| Crystal | Space group | System | Functional | Remark | Result |
|---|---|---|---|---|---|
| tetragonal SrTiO₃ | I4/mcm | Al–vacancy defect pair (Al_Ti–V_O), charge +2, spin 1/2, on the O site with 4 Sr and 2 Ti at a mean 2.49 Å, about C1 symmetry, nucleus: Sr with 12 O at 2.65 to 2.91 Å, 2.79 Å from the atom with the most spin | DD-PBE0 on HSE06 geometries | some of the distortion may be the host's own | CQ(⁸⁷Sr) -13.4 MHz; net unpaired spin inside the atomic Voronoi polyhedron -0.005 electrons |
| hexagonal La₂O₃ | P3̄m1 | F–Sr defect pair (F_O–Sr_La), charge +1, spin 1/2, on the O site with 6 La at a mean 2.73 Å, about C1 symmetry, nucleus: Sr with 6 O at 2.38 to 2.83 Å and 1 F at 2.82 Å, part of the defect, 2.83 Å from the atom with the most spin | hybrid DFT (HSE06) | a lower, rearranged state exists | CQ(⁸⁷Sr) 54.1 MHz; asymmetry parameter η 0.19; net unpaired spin inside the atomic Voronoi polyhedron 0.000 electrons; PAW-sphere s spin population of the atom -0.003 electrons; p contribution to the site's PAW-sphere spin magnetisation 0.001 electrons; integrated d spin density inside the atomic PAW sphere -0.001 electrons |